Calculations on a Zn atom (bonded to 6 O; 2.58 Å from the defect) at interstitial H (charge +1; as a hydroxyl; nearest metals Zn at 2.3 Å, Zn at 2.3 Å, Zn at 2.6 Å, Zn at 2.6 Å and In at 2.8 Å) in InGaZnO4 with an amorphous structure with r2SCAN (remark: such values missed their lab check; a learned potential made the glass) yield a ⁶⁷Zn quadrupole coupling constant (C_Q) of -22.5 MHz and an asymmetry parameter of the nuclear quadrupole interaction of 0.43.
With r2SCAN, we obtain for a Zn atom (bonded to 4 O; 3.99 Å from the defect) at an O vacancy holding one H (charge +1; as H on metal; the missing O was bonded to 3 Ga; nearest metals Ga at 1.7 Å, Ga at 2.7 Å, Zn at 3.2 Å, Ga at 3.3 Å and Zn at 3.5 Å) in amorphous InGaZnO_x (In/Ga/Zn molar ratio 1/2/1) (remark: such values missed their lab check; a learned potential made the glass) a ⁶⁷Zn quadrupole coupling constant (C_Q) of 37.9 MHz and an asymmetry parameter of the nuclear quadrupole interaction of 0.29.
With HSE06 on r2SCAN geometries, we obtain for a Zn atom (bonded to 4 O; 2.56 Å from the defect) at interstitial H (charge +1; as a hydroxyl; nearest metals Zn at 2.4 Å, Zn at 2.4 Å, Zn at 2.6 Å, Zn at 2.8 Å and Zn at 2.8 Å) in amorphous GaZnO_x (Ga/Zn = 1/5) (remark: such values missed their lab check; a learned potential made the glass; includes a lasting rearrangement of the glass) a ⁶⁷Zn quadrupole coupling constant (C_Q) of -23.2 MHz.
With LAK on r2SCAN geometries, we obtain for a Zn atom (bonded to 4 O; 2.46 Å from the defect) at interstitial H (charge -1; as H on metal; nearest metals Ga at 1.5 Å, Ga at 2.3 Å, Zn at 2.5 Å, Zn at 3.0 Å and Ga at 3.1 Å) in amorphous InGaZnO_x (In/Ga/Zn molar ratio 1/1/4) (remark: such values missed their lab check; a learned potential made the glass; usually not the lowest form at this charge) a ⁶⁷Zn quadrupole coupling constant (C_Q) of -23.0 MHz.